Calculated properties

compound	symmetry	functional	ρ [g/cm³]	formation energy ΔEcp relative to the most competing phases [meV/atom]	cohesive energy of the solid [eV atom⁻¹]	measured
Be3N2 (beryllium nitride)	R-3c	DFT (PBE)	2.72	210	5.19	Be3N2 (α, cubic, Ia-3): density 2.71 g/cm³ (theoretical)